{"formula": "As2Sr3", "sg": "P-3m1", "case": "(0001) surface, 20.2-Å-thick slab", "xc": "WC", "electron affinity [eV]": 1.23}
{"formula": "CoITe", "sg": "P21/m", "case": "two-dimensional crystal, 2 monolayers", "xc": "rev-vdW-DF2", "electron affinity [eV]": 4.49}
{"formula": "Cd5S2SeTe2", "sg": "Cm", "case": "(0 1 0) surface, 6.5-Å-thick slab", "xc": "HSE06 hybrid DFT", "electron affinity [eV]": 3.68}
{"formula": "CsRbPdSe2", "sg": "Imm2", "case": "(010) surface, 11.4 Å film", "xc": "HSE06 hybrid DFT", "electron affinity [eV]": 3.34}
{"formula": "Mg3N3W", "sg": "Cmcm", "case": "(0 0 1) surface, 4.4-Å-thick slab", "xc": "vdW-DF-cx", "electron affinity [eV]": 2.57}
{"formula": "AgBO2", "sg": "C2/c", "case": "(0 0 1) surface, 9.5-Å-thick slab", "xc": "HSE12", "electron affinity [eV]": 3.65}
{"formula": "BiLa2N", "sg": "P4/nmm", "case": "(1 0 0) surface, 9.5-Å-thick slab", "xc": "BLYP", "electron affinity [eV]": 1.72}
{"formula": "BaCaCdSb2", "sg": "Cmc21", "case": "(1 0 0) surface, 7.1-Å-thick slab", "xc": "HSE06 hybrid DFT", "electron affinity [eV]": 3.13}